First-principles data

Q: What does r2SCAN give for a vanadium-on-Ti substitution in tausonite (strontium titanium oxide)?
A: The shortest V–O bond length, q = 0 is 1.87 Å, the displacement of V from the lattice site in charge state 0 is 0.00 Å, the shortest V–O bond length, q = -1 is 1.96 Å, the displacement of V from the lattice site in charge state -1 is 0.00 Å, the shortest V–O bond length, q = -2 is 1.99 Å and the displacement of V from the lattice site in charge state -2 is 0.00 Å.

Q: What does PBEsol on HSE06 geometries give for a B-on-C substitution neighboring a P-on-Si substitution in 3C-carborundum (space group #216) (3C polytype, charge +1, spin 1/2, about Cs symmetry, nucleus: C with 4 Si at 1.88 to 1.89 Å, 3.08 Å from the atom with the most spin, mean of 2 alike) (remark: probably depends on the cell's size)?
A: The ¹³C Fermi contact term a is 1.34 MHz, the b(¹³C) (where A∥ = a + 2b) is 2.51 MHz and the Voronoi atomic spin population ρ is 0.023 electrons.

Task: estimate the rev-vdW-DF2 result for the reaction CH3OH* → CH2OH* + H* on Ru(10-15) precovered with 1.8 (EtCp) per nm² (1.69 nm² cell) (remark: this method missed its lab check on clean surfaces' barriers).
Answer: activation energy (Ea) relative to the adsorbed reactant state 0.58 eV and Ea,rev (from separately adsorbed products) 1.02 eV

Task: estimate the r2SCAN+rVV10 result for the band of the antisymmetric Cu-O stretch of O bonded to three Cu (2 modes per cell) at the reacting site after the step MoO2Cl2 → MoOCl2* + O* on pristine Cu(111) (computational cell 0.9 nm² in area) (remark: the product may have lower forms).
Answer: average length of the bonds undergoing the stretching vibration 1.872 Å and Cartesian interatomic force constant along the bond 9.3 eV/Å²

Task: estimate the ωB97X-D3(BJ) result for the reactant complex of the gas-phase ligand exchange Ti(N(CH3)2)2Cl2 + Al(CH3)3 → Ti(N(CH3)2)2(CH3)Cl + Al(CH3)2Cl (total electron spin 0).
Answer: r(Ti–Cl) of the scissile bond 2.24 Å, MBO of the Ti–Cl bond that breaks in the reaction 1.15, r(Al–C) of the scissile bond 2.06 Å, MBO of the Al–C bond that breaks in the reaction 0.71, Ti–C distance (bond formed in the reaction) 2.46 Å and bond order (Mayer) of the Ti–C bond formed on going from reactants to products 0.52

Task: estimate the ωB97X-D3(BJ) result for the transition state of the gas-phase ligand exchange Mo(CH2CHCH2)Cp(CO)2 + SiH2Cl2 → MoHCp(CO)2 + SiHCl2CH2CHCH2 (on the singlet potential energy surface).
Answer: magnitude of the imaginary wavenumber 286 cm⁻¹, Mo–Si bond length (additional bond between the reactants) 2.88 Å, bond order (Mayer) of the additional Mo···Si bonding interaction between the reactants 0.35, C–Si bond length (additional bond between the reactants) 2.68 Å, bond order (Mayer) of the additional C···Si bonding interaction between the reactants 0.15 and Hirshfeld group charge Q of the atoms originating from the first reactant 0.26 e

Q: What does r2SCAN+rVV10 give for cubic rocksalt (B1) ZnO with lithium and boron substituting 4.17% and 4.17% of the cations, respectively (no applied stress, one SQS realization with cell contents Zn₄₄Li₂B₂O₄₈)?
A: The cell volume divided by the number of cation sites is 19.23 Å³.

Q: What does DD-PBE0 on HSE06 geometries give for a Cd-on-Ga substitution neighboring an In-on-Ga substitution in wurtzite gallium(III) nitride (charge 0, spin 1/2, about Cs symmetry, nucleus: Ga with 4 N at 1.93 to 1.95 Å, 1.95 Å from the atom with the most spin, mean of 2 alike)?
A: The ⁶⁹Ga quadrupole coupling constant is 13.1 MHz and the Voronoi atomic spin population ρ is -0.004 electrons.

Q: What does LDA give for antipolar orthorhombic (Pbca) ZrO₂ doped with 6.25 cat.% Ba, charge-compensated by oxygen vacancies on 3.12% of the O sites (in-plane cell vectors of the polar phase's (111) plane scaled by -2% biaxial strain, own orientation of lowest energy, one special quasi-random Zr₃₀Ba₂O₆₂ cell) (remark: not checked against measurements)?
A: The theoretical energy band gap (counting any defect levels) is 3.75 eV.

Task: estimate the rev-vdW-DF2 result for CH₃CH(CH₂)CH₃-covered Al/Ru-terminated RuAl(110) (slab area 1.01 × 10⁻¹⁴ cm² per cell).
Answer: work function Φ at 3.9 nm⁻² 3.27 eV, average QTAIM (Bader) charge per adsorbate at 3.9 nm⁻² -0.40 e, work function Φ at 4.9 nm⁻² 3.96 eV and average QTAIM (Bader) charge per adsorbate at 4.9 nm⁻² -0.30 e

Task: estimate the HSE06 on r2SCAN+rVV10 geometries result for ZnO (wurtzite), Ca content 8.33% of cation sites ((0001) epitaxial film, +2% biaxial strain, alloy modeled by one Zn₄₄Ca₄O₄₈ SQS, polarization reversal of 48 formula units along the lowest path found without constraints) (remark: not checked against measurements).
Answer: transition-state energy for polarization switching, relative to the initial polar state 43.1 meV per formula unit

Task: estimate the HSE06 ΔSCF result for an O atom (bonded to 3 Hf at 2.05 to 2.12 Å; 0.3 Å from the defect's centre; 3.1 Å into the monoclinic HfO2 from the interface) at an O vacancy (charge +2; 3.4 Å into the monoclinic HfO2 from the interface) in a stack of (001)-oriented monoclinic HfO₂ on amorphous SiO₂ (remark: atoms' shifts narrowly missed their lab check; one small model of the interface; atoms move off their sites; the defect has rebonded away from its first site).
Answer: XPS binding-energy shift of O 1s from the same atom's defect-free value 1.41 eV

Q: What does rev-vdW-DF2 give for CH3 adsorbed on Co/Si-terminated CoSi(100) precovered with 1.9 (EtCp) per nm² (1.56 nm² cell)?
A: The q_Bader(ads) is -0.65 e, the change in surface work function after adsorption is -0.04 eV and the top harmonic vibrational frequency of the adsorbed species is 3043 cm⁻¹.

Task: estimate the binary-encounter-Bethe (BEB) theory on Hartree-Fock orbitals with an ωB97M-V threshold result for gaseous SiHClBr2 (name: dibromochlorosilane) (remark: this method missed its lab check).
Answer: total electron ionization (EI) cross-section maximum 13.5 Å²

Task: estimate the ωB97X-D3(BJ) result for the transition state of the gas-phase ligand exchange WH2Br3 + SiH4 → WH3Br2 + SiH3Br (doublet path).
Answer: magnitude of the imaginary wavenumber 235 cm⁻¹, W–Si bond length (additional bond between the reactants) 3.12 Å, bond order (Mayer) of the additional W···Si bonding interaction between the reactants 0.24, Hirshfeld group charge Q of the atoms originating from the first reactant -0.02 e and net unpaired spin population on the atoms from the first reactant 1.00

Task: estimate the PBEsol on r2SCAN geometries result for interstitial Hf in a-SiN:H with 20 at.% H (charge state q = +4, electron chemical potential at midgap, average over the cells' most stable sites) (remark: not checked against measurements; the glass is a bond-switching model).
Answer: dissolution energy relative to bulk Hf 3.85 eV and solution energy referenced to the isolated Hf atom -3.21 eV